Computed values

Calculations on the surface reaction Ir(CO)3_ads → Ir(CO)2_ads + CO_ads at the Al/Ir-terminated (110) surface of IrAl with harmonic transition-state theory on optB88-vdW//rev-vdW-DF2 (remark: the same calculation in rev-vdW-DF2 missed its lab check on barriers) yield a log10 of the rate constant of the forward reaction in s⁻¹ at 200 °C of 11.5, a log10 of the rate constant of the forward reaction in s⁻¹ at 300 °C of 11.7, a log10 of the rate constant of the forward reaction in s⁻¹ at 400 °C of 11.9 and a log10 of the reverse rate coefficient in s⁻¹ per surface site at 300 °C, for unit coverages of the reacting species of 6.1.
With PBEsol, we obtain for the band of the bend of OH bonded to Si (mixed with the motion of the slab's own bonds; Si-O stretch of OH bonded to Si; 2 modes per cell) at the reacting site before the step O-H* + Ru(EtCp)(dmpd) → O-Ru(EtCp)* + Hdmpd (dmpd = 2,4-dimethylpentadienyl) on hydroxylated α-cristobalite SiO2(101) (single silanols, 4.9 OH/nm²) (cell area 1.6 nm²) (remark: not checked against measurements; rough, from few k-points) a per-cell infrared absorption intensity summed over x and y in the surface plane of 110 km/mol.
With HSE06-D3(BJ)//r2SCAN+rVV10 with a CCSD(T) cluster correction, we obtain for the etch step (*Si)CF3 + HF(g) → *SiF + CHF3(g) (HF breaking the last C-Si back bond; once the site has reacted with 2 F2; C in place of the reacting Si atom) on Si(100)-(2×1), with one F on each dimer atom (1.18 nm² cell) (remark: r2SCAN+rVV10 missed its lab check on barriers) a reaction barrier measured from the adsorbed initial state of 2.24 eV, a ΔE‡ measured from the separated reactants of 2.00 eV and an overall reaction barrier, taken as the greatest climb from any state to a later one on the energy profile including desorption of 2.24 eV.
With transition-state theory on HSE06-D3(BJ)//r2SCAN+rVV10, we obtain for the reaction GaCl3(g) + H* → GaCl2* + HCl(g) (exchange with a surface group; the molecule's Cl atom bonds to the surface group's H atom, and the rest of the molecule stays on the surface) at a surface N adatom on H-covered GaN(0001)-(2×2) surface with N adatoms (1.05 nm² surface cell) (remark: not checked against measurements; the products lie above the transition state; the saddle may be that of another motion) a log10 k (s⁻¹) for barrier crossing from the adsorbed state, 700 °C of -2.8, a log10 k (s⁻¹) for barrier crossing from the adsorbed state, 900 °C of 0.1 and a log10 k (s⁻¹) for barrier crossing from the adsorbed state, 1100 °C of 2.1.
With r²SCAN, we obtain for an In atom (neighbours O at 2.10, 2.13, 2.15, 2.18, 2.29 and 2.31 Å; nearest metal Zn at 3.10 Å; 4.4 Å from the defect) at an O vacancy holding one H (charge 0; as H on metal; the missing O was bonded to 1 In, 1 Ga and 1 Zn; nearest metals Ga at 1.6 Å, In at 1.8 Å, Ga at 2.6 Å, Ga at 3.5 Å and Ga at 3.6 Å) in InGaZnO4 in the amorphous state (remark: not checked against measurements; a learned potential made the glass; the structure isn't a minimum in HSE06; this method's Ga and In couplings were 30 to 70% too small in two measured radicals; the isotropic part lacks core polarization; this form is never the stable one in HSE06) a ¹¹⁵In isotropic hyperfine coupling constant of 75.6 MHz, a principal ¹¹⁵In hyperfine coupling constant of least magnitude of 74.0 MHz, an intermediate-magnitude principal value of the ¹¹⁵In hyperfine tensor of 74.3 MHz and a ¹¹⁵In hyperfine interaction along the principal axis of strongest coupling of 78.4 MHz.
Calculations on wurtzite GaN with 16.7% Er on the cation sublattice (stress-free, single Ga40Er8N48 special quasirandom structure, lowest-barrier path found without constraints for polarization reversal in 48 formula units) with PBEsol (remark: not checked against measurements) yield a ferroelectric switching barrier of 89.7 meV per formula unit.
Calculations on dissociative electron attachment to gas-phase CH3CHF2 giving CHF2CH2⁻ (a weakly bound complex of fragments) + H (parent molecule: 1,1-difluoroethane) with B2GP-PLYP-D3(BJ)//ωB97X-D3(BJ) (remark: not checked against measurements) yield a reaction threshold energy from thermochemistry at 0 K of 2.45 eV.
Calculations on initially bare β-Si3N4(10-10), after adsorbing 13.6 Cl per nm² (1.32 nm² cell) with HSE06//r2SCAN+rVV10 (remark: a rebuilt layer, which a real surface needn't reach) yield a vacuum-level shift ΔE_vac from the unmodified surface, with the slab-interior potential as reference of 0.11 eV.
With r²SCAN, we obtain for an O atom (bonded to 3 Ga; to 4 Ga without the defect; 2.19 Å from the defect) at an O vacancy (charge +2; the missing O was bonded to 3 Ga; nearest metals Ga at 2.1 Å, Ga at 2.4 Å, Ga at 3.0 Å, Ga at 3.2 Å and Ga at 3.5 Å) in Ga2O3 in the amorphous state (remark: such values missed their lab check; a learned potential made the glass; the structure isn't a minimum in HSE06; includes a lasting rearrangement of the glass) a ¹⁷O quadrupolar coupling constant C_Q of 6.90 MHz and an electric field gradient asymmetry parameter of 0.50.
With rev-vdW-DF2, we obtain for C at the coincidence interface of Rh(111) with two sheets of graphene (one solute per 0.81 nm² of interface, 13:16 surface-cell match, rotation angle 13.9°, graphene under -1.6% and -1.6% in-plane strain) (remark: the same calculation in r2SCAN missed its lab check; an idealized interface, with no sites tried inside the graphene) a change in Griffith work of interfacial separation per solute atom (Rice-Wang, negative if embrittling), solute on the rhodium fracture surface of -0.22 eV.
With r²SCAN, we obtain for an In atom (neighbours O at 2.06, 2.09, 2.17, 2.17 and 2.46 Å; nearest metal Ga at 3.11 Å; 3.68 Å from the defect) at an O vacancy holding one H (charge 0; as H on metal; the missing O was bonded to 2 In and 1 Ga; nearest metals In at 1.9 Å, In at 2.0 Å, Ga at 2.7 Å, In at 3.4 Å and In at 3.6 Å) in non-crystalline In-Ga oxide of metal composition In:Ga = 2:1 (remark: not checked against measurements; a learned potential made the glass; it may ionize in a larger cell; this method's Ga and In couplings were 30 to 70% too small in two measured radicals; the isotropic part lacks core polarization; this form is never the stable one in HSE06) a ¹¹⁵In isotropic hyperfine coupling constant of 216 MHz, a principal ¹¹⁵In hyperfine coupling constant of least magnitude of 191 MHz, an intermediate-magnitude principal value of the ¹¹⁵In hyperfine tensor of 197 MHz and a ¹¹⁵In hyperfine interaction along the principal axis of strongest coupling of 260 MHz.
With transition-state theory on optB88-vdW//r2SCAN+rVV10 (no better than guessing on published processes), we obtain for the initial uptake of MoO2Cl2 after the inhibitor CF3COOH (100 Pa; a layer with a one-molecule gap in each cell wherever it stays) on uncovered Mo(110) vs. NH2/NH-terminated amorphous Si3N4 (4.3 and 4.3 per nm² respectively) (partial pressure of the precursor: 10 Pa) (remark: r2SCAN+rVV10 missed its lab check on sticking probabilities; first steps on ideal surfaces, not a film's selectivity; one patch of a glass that a learned potential made; the limits are for a further step that takes 1 s or no time; the slab has a lower form; this approach missed its lab check on selectivity; uptake on Mo(110) is rough; uptake on Si3N4 may be too high) a minimum log10 ratio of the uptake rate on Mo(110) to that on Si3N4 at 250 °C of 1.0, a minimum log10 ratio of the uptake rate on Mo(110) to that on Si3N4 at 400 °C of -2.2, an upper end of the range of log10(rate on Mo(110) / rate on Si3N4) for uptake at 250 °C of 5.9 and an upper end of the range of log10(rate on Mo(110) / rate on Si3N4) for uptake at 400 °C of 5.7.
With ωB97X-D3(BJ), we obtain for gaseous IrCp(CO)(PH3)⁺ (doublet, cation of: carbonyl(cyclopentadienyl)(phosphine)iridium) a spin population (Hirshfeld) of coordinated CO of 0.10 and a Hirshfeld ρ_spin(PH₃) of 0.07.
Calculations on a free-standing (110) nanofilm (thickness 0.81 nm) of NiAl (nickel monoaluminide) (space group Pm-3m) (thickness of 4 atomic planes) with r²SCAN (remark: this method missed its lab check on elements' work functions) yield a work function Φ of 4.82 eV.
Calculations on a Zn atom (with a share of the trapped electrons; neighbours O at 1.90, 1.94 and 1.99 Å; nearest metal In at 2.66 Å; 2.36 Å from the defect) at interstitial H (charge -1; as a hydroxyl; nearest metals Zn at 2.4 Å, Zn at 2.4 Å, In at 2.5 Å, In at 2.6 Å and Zn at 3.4 Å) in non-crystalline In-Zn oxide of metal composition In:Zn = 1:3 with r²SCAN (remark: not checked against measurements; a learned potential made the glass; it may ionize in a larger cell; metals trap two of the electrons, and in HSE06 such forms are almost never as stable as charge +1; without the cell's charged background, about 0.2 eV higher per unit of positive charge; with the core hole its sign may differ) yield an initial-state Zn 1s core-level binding energy shift relative to the Zn average in the defect-free film of 0.48 eV and an initial-state Zn 1s core-level shift (CLS) from the same atom's binding energy in the pristine structure of 0.61 eV.
With r2SCAN+rVV10, we obtain for 2,2,6,6-tetramethyl-3,5-heptanedione (enol) adsorbed on bare Cu2O(111) (coverage 0.81 per nm², reacted: split into C11H19O2 (on Cu) and H (on O), 1 O-H bond opened) (remark: other products may be lower) a reactive adsorption energy from the gas (negative if exothermic) of -1.79 eV.